Computed values

formula; system; method; remark; result
β-Ga2O3(010) fluorinated to 2.9 terminal F and 8.7 bridging F per nm²; etch step HCl(g) → Cl (on 1 Ga) + H (on 1 O) (HCl splitting its H-Cl bond, starting over Ga and O), periodic slab with a lateral area of 1.37 nm²; r2SCAN+rVV10; "the surface is metastable, as it has a lower form; charges from the smooth valence density"; "summed Bader partial charge of the atoms supplied by the gas (transition state) 0.02 e; Σq_Bader (gas-derived atoms, products adsorbed) 0.10 e"
bare InAs(110) slab; "etch step *InBr2 + HBr(g) → *InBr2-Br + H (on 1 Br) (HBr splitting its H-Br bond; once the site has reacted with 2 HBr), periodic slab with a lateral area of 1.57 nm²"; r2SCAN+rVV10; "the reference surface relaxed to a lower form; the saddle covers only a later part of the step; the site starts with other ligands than the equation's; charges from the smooth valence density"; summed Bader partial charge of the atoms supplied by the gas (transition state) -0.07 e
amorphous SiO2 with 1.4 free OH per nm²; "etch step (*O)2SiF2 + HF(g) → (*O)SiF3 + *OH (HF breaking the Si-O back bond; once the site has reacted with 1 HF), at the Si that starts bonded to F at 1.58, F at 1.58, O at 1.59 and O at 1.61 Å, whose 1.59 Å bond breaks, 1.45 nm² cell"; r2SCAN+rVV10; "one patch of a glass that a learned potential made; one site of one small amorphous model; other bonds change too; the product has a lower form; the surface is metastable, as it has a lower form; charges from the smooth valence density"; Σq_Bader (gas-derived atoms, products adsorbed) -0.17 e
adsorbate-free diamond(100)-(2×1) with symmetric dimers; etch step NF3(g) → F (on 1 C) + NF2 (near the surface, with no covalent bond to it) (NF3 breaking its N-F bond), periodic slab with a lateral area of 1.01 nm²; r2SCAN+rVV10; "r2SCAN+rVV10's magnetism here may be an artefact; charges from the smooth valence density"; summed Bader partial charge of the atoms supplied by the gas (transition state) -0.20 e